Simulation summary

When the etch step (*N)2(*NH)SiF + HF(g) + HF(g) → (*N)(*NH)SiF2 + *NH + HF(g) (HF breaking the Si-N back bond (to *N), with a second HF as the proton's relay) on β-Si3N4(0001) with surface group densities of 6.0 nm⁻² for OH and 6.0 nm⁻² for NH (lateral cell size: 1.50 nm²) is calculated with transition-state theory on HSE06-D3(BJ)//r2SCAN+rVV10 (remark: r2SCAN+rVV10 missed its lab check on barriers; the surface is metastable, as it has a lower form), the log10 of the rate constant of crossing the barrier in s⁻¹ (from the adsorbed state, 25 °C) is -6.9, the log10 of the rate constant of crossing the barrier in s⁻¹ (from the adsorbed state, 250 °C) is 1.2 and the log10 of the rate constant of crossing the barrier in s⁻¹ (from the adsorbed state, 600 °C) is 5.4.
When the carbon–germanium neutral-atom pair in isolation (energies in the center-of-mass system, classical scattering by the repulsive branch of the lowest state identified) is calculated with scalar-relativistic CCSD(T) (remark: not checked against measurements), the momentum-transfer cross section (at 100 eV) is 2.15 Å², the momentum-transfer cross section (at 300 eV) is 1.18 Å², the momentum-transfer cross section (at 1000 eV) is 0.559 Å² and the momentum-transfer cross section (at 3000 eV) is 0.234 Å².